DFT results

Within rev-vdW-DF2, Mo(cyclo[C(CHCH3)CHCHCHCHCH])(PhEt) adsorbed on Mo(110) precovered with 4.6 CN per nm² (1.75 nm² cell, PhEt: ethylbenzene) is found to have a shortest bond from adsorbate Mo to surface Mo of 2.61 Å, a shortest bond from adsorbate C to surface Mo of 2.25 Å, a shortest bond from adsorbate H to surface Mo of 2.07 Å, a longest C-C bond length within the adsorbate of 1.54 Å and a longest Mo-C bond length within the adsorbate of 2.48 Å.
Within rev-vdW-DF2, surface-bound MoO(NH3)Cl3 on (001)-oriented, Mo/N-terminated beta-phase Mo2N is found to have a shortest bond from adsorbate Mo to surface Mo of 2.80 Å, a shortest bond from adsorbate Cl to surface Mo of 2.47 Å, a shortest bond from adsorbate O to surface Mo of 1.99 Å, a longest Mo-Cl bond length within the adsorbate of 2.50 Å, a Mo-N bond length within the adsorbate of 2.28 Å and a N-H bond length within the adsorbate of 1.02 Å.